Simulation summary

NaAsTeO5 (P-1) by r²SCAN → number of 4s electrons per arsenic atom in filled states 0.5, mean energy of the filled arsenic 4s states measured from the valence band edge -8.59 eV, number of 4p electrons per arsenic atom in filled states 1.2, mean energy of the filled arsenic 4p states measured from the valence band edge -4.85 eV, number of 5s electrons per tellurium atom in filled states 1.5, mean energy of the filled tellurium 5s states measured from the valence band edge -8.36 eV
Ba2CaAlSn2 (Ibam) by r²SCAN → DOS at the Fermi level (SOC included) 0.52 per eV per atom